DFT results

Calculations on Al2Ga2N3P (Pm) with DFT-PBEsol yield a mixing enthalpy with respect to Pm Al₄N₃P and Pm Ga₄N₃P of 3.013 meV per atom. Calculations on C₄HfSi₂W (P3m1) with r²SCAN+SOC yield a density of states N(E) averaged over approximately E_F ± 0.2 eV of 0.292 states/eV per atom. With PET-OMat-S (machine-learned potential), we obtain for CuNi₂Ru (R3m) a lowest optical phonon frequency at Γ (imaginary shown as negative) of 89.73 cm^-1. With r²SCAN+SOC, we obtain for a (100)-oriented Mo₄TaTi surface (Cmmm) (film 6.7 angstroms in thickness) a density of states N(E) averaged over approximately E_F ± 0.2 eV of 1.100 states/eV per atom.